Computed values

When HfZr<sub>2</sub>TiN<sub>4</sub> in Pmmm, no. 47 is calculated with GGA-PBEsol (remark: without LO-TO splitting), the ω<sub>max</sub>(Γ) is 592 cm^-1.
When FeCo in Amm2, no. 38 is calculated with r²SCAN (remark: doubtful: it relaxed to a cell whose proportions differ from the given one's by over 8%; without LO-TO splitting), the ω<sub>max</sub>(Γ) is 306 cm^-1.
When BaSrMg<sub>4</sub> in F-43m, no. 216 is calculated with GGA-PBEsol (remark: without LO-TO splitting), the ω<sub>max</sub>(Γ) is 232 cm^-1.
We ran r²SCAN on Mn<sub>2</sub>SnSe<sub>4</sub> in Cmmm, no. 65 (on the lattice of Mn2SnS4) (remark: without LO-TO splitting) and found that its ω<sub>max</sub>(Γ) is 251 cm^-1.
When Cd<sub>2</sub>Hg<sub>3</sub>Zn<sub>3</sub>Te<sub>8</sub> in P3m1, no. 156 is calculated with GGA-PBEsol (remark: without LO-TO splitting), the ω<sub>max</sub>(Γ) is 185 cm^-1.
When BrF<sub>5</sub> (bromine(V) fluoride) in Cmc2<sub>1</sub>, no. 36 (at 4.5 GPa) is calculated with HSE06+D3(BJ) (remark: without LO-TO splitting), the ω<sub>max</sub>(Γ) is 738 cm^-1.
When SiGe7 in P-4m2 is calculated with Tersoff (force field) (remark: without LO-TO splitting), the ω<sub>max</sub>(Γ) is 433 cm^-1.
We ran HSE on HfFe<sub>5</sub> in F-43m, no. 216 (at 5 GPa) (remark: without LO-TO splitting) and found that its ω<sub>max</sub>(Γ) is 409 cm^-1.
When AgCuAl<sub>2</sub> in I-4m2, no. 119 is calculated with PET-OMat-S (machine-learned potential) (remark: without LO-TO splitting), the ω<sub>max</sub>(Γ) is 300 cm^-1.
When Tl<sub>2</sub>PtBr<sub>5</sub>Cl in I4mm, no. 107 is calculated with GGA-PBEsol (remark: without LO-TO splitting), the ω<sub>max</sub>(Γ) is 318 cm^-1.
We ran GGA-PBEsol on Be<sub>2</sub>Zn<sub>3</sub>SSe<sub>4</sub> in R3m, no. 160 (at 4 GPa) (remark: without LO-TO splitting) and found that its ω<sub>max</sub>(Γ) is 574 cm^-1.
When Mg<sub>3</sub>HfTi<sub>2</sub>N<sub>6</sub> in C2/m, no. 12 is calculated with r²SCAN (remark: without LO-TO splitting), the ω<sub>max</sub>(Γ) is 707 cm^-1.
We ran PET-OMAD-S (machine-learned potential) on InGa2P3 in Imm2 (remark: without LO-TO splitting) and found that its ω<sub>max</sub>(Γ) is 364 cm^-1.
When MgIn2 in C2/c is calculated with r²SCAN (remark: doubtful; without LO-TO splitting), the ω<sub>max</sub>(Γ) is 183 cm^-1.
When AgZn<sub>2</sub>GaSe<sub>4</sub> in I-42m, no. 121 is calculated with PET-OMat-S+D3(BJ) (machine-learned potential) (remark: without LO-TO splitting), the ω<sub>max</sub>(Γ) is 248 cm^-1.
We ran r²SCAN on TlAsSe2 in R3m, rhombohedral (on the lattice of TlAsTe2) (remark: without LO-TO splitting) and found that its ω<sub>max</sub>(Γ) is 180 cm^-1.
When CdHgS<sub>2</sub> in R3m, no. 160 (at 1.5 GPa) is calculated with GGA-PBEsol (remark: without LO-TO splitting), the ω<sub>max</sub>(Γ) is 302 cm^-1.
When Ge2Si3C3 in Pm is calculated with GGA-PBEsol (remark: without LO-TO splitting), the ω<sub>max</sub>(Γ) is 917 cm^-1.
When In<sub>6</sub>NP<sub>4</sub>As in P3m1, no. 156 is calculated with optPBE-vdW (remark: without LO-TO splitting), the ω<sub>max</sub>(Γ) is 461 cm^-1.
We ran PET-OMat-S (machine-learned potential) on YCrO<sub>3</sub> (yttrium orthochromite) in R-3c, no. 167 (on the lattice of LaCrO3) (remark: without LO-TO splitting) and found that its ω<sub>max</sub>(Γ) is 616 cm^-1.
We ran GGA-PBEsol on In<sub>5</sub>N<sub>3</sub>P<sub>2</sub> in R-3m, no. 166 (remark: without LO-TO splitting) and found that its ω<sub>max</sub>(Γ) is 425 cm^-1.
We ran GGA-PBEsol on SrGa<sub>2</sub>B<sub>2</sub>N in I4/mmm, no. 139 (at 5 GPa) (remark: without LO-TO splitting) and found that its ω<sub>max</sub>(Γ) is 1348 cm^-1.
We ran r²SCAN+rVV10 on Mg3Sn2ZnO6 in Pm (remark: without LO-TO splitting) and found that its ω<sub>max</sub>(Γ) is 566 cm^-1.
We ran PET-OMAD-S (machine-learned potential) on Ta<sub>3</sub>TiC<sub>2</sub>Sn<sub>2</sub> in P3m1, no. 156 (remark: without LO-TO splitting) and found that its ω<sub>max</sub>(Γ) is 659 cm^-1.
We ran GGA-PBEsol on Ba2ZrFeO6 in Fm-3m (remark: doubtful; without LO-TO splitting) and found that its ω<sub>max</sub>(Γ) is 738 cm^-1.
We ran r²SCAN on K<sub>4</sub>H<sub>2</sub>ClBr in P2/m, no. 10 (+1.5% biaxial strain in the (001) plane) (remark: without LO-TO splitting) and found that its ω<sub>max</sub>(Γ) is 600 cm^-1.
When In<sub>3</sub>GaSe<sub>2</sub>S<sub>2</sub> in R3m, no. 160 (+2% biaxial strain in the (0001) plane) is calculated with PET-OMat-S+D3(BJ) (machine-learned potential) (remark: without LO-TO splitting), the ω<sub>max</sub>(Γ) is 272 cm^-1.
When Pd<sub>5</sub>Pb<sub>7</sub> in I4mm, no. 107 (on the lattice of Pd5Sn7) is calculated with r²SCAN (remark: without LO-TO splitting), the ω<sub>max</sub>(Γ) is 196 cm^-1.
When HfNbSi<sub>4</sub>C<sub>6</sub> in Cm, no. 8 is calculated with r²SCAN (remark: without LO-TO splitting), the ω<sub>max</sub>(Γ) is 798 cm^-1.
When TiSi2C3 in P3m1 is calculated with PET-OMAD-S (machine-learned potential) (remark: without LO-TO splitting), the ω<sub>max</sub>(Γ) is 859 cm^-1.
We ran GGA-PBEsol on Ca2CdBi2 in Cmc21 (on the lattice of Sr2CdBi2) (remark: without LO-TO splitting) and found that its ω<sub>max</sub>(Γ) is 179 cm^-1.
We ran r²SCAN on NaCaLaF<sub>6</sub> in P3, no. 143 (-1% biaxial strain in the (0001) plane) (remark: without LO-TO splitting) and found that its ω<sub>max</sub>(Γ) is 412 cm^-1.